Compound; Symmetry; System; Method; E(ε) − E(0) [meV atom⁻¹]; Uniaxial stress (tension positive) [GPa]
TaRu; P4/mmm; ε_[001] = +1.5%, uniaxial; PET-OMat-S (machine-learned potential); 2.439; 3.228